Computed values

Cu2HgO4 (I41/a)
functional: HSE06
computed band gap: 1.61 eV

monoclinic Mn1 Na1 Nd1 O6 W1 (#7)
functional: HSE06
remark: 4f levels left out
computed band gap: 3.21 eV

triclinic Hg1 In32 S31 Sn8 (#1)
functional: r2SCAN
computed band gap: 1.05 eV

hexagonal Dy3 F1 O12 Se4 (#186)
functional: r2SCAN
remark: 4f levels left out
computed band gap: 4.38 eV

tetragonal H1 K1 Li1 Sb1 (#129)
functional: HSE06
computed band gap: 1.51 eV

triclinic Ag1 Cl4 Nd1 (#2)
functional: HSE06
remark: 4f levels left out
computed band gap: 4.79 eV

orthorhombic As3 Nd2 Th1 (#71)
functional: r2SCAN+rVV10
remark: 4f levels left out
computed band gap: 0.00 eV

Zn3(BO3)2 (P-1)
functional: HSE06
computed band gap: 4.92 eV

Ga3AlN4 (Pmn21)
functional: HSE06
computed band gap: 3.82 eV
experiment: Al0.25Ga0.75N (alloy): optical gap 4.2 eV (film, nanostructure, 10 K, approximate absorption edge, waveguide layer in GaN quantum dot heterostructure, photoluminescence excitation)

rhombohedral P4 Pt1 Se8 Zr8 (#166)
functional: r2SCAN
computed band gap: 0.00 eV

monoclinic Ag1 Ba7 Nb16 O48 (#6)
functional: r2SCANh
computed band gap: 1.51 eV

orthorhombic K2 O2 Zn1 (#72)
functional: HSE06
computed band gap: 3.72 eV